cubic Cu$_4$RhTi (space group F$\bar{4}$3m) by PBEsol => calculated E$_g$ 0.0 eV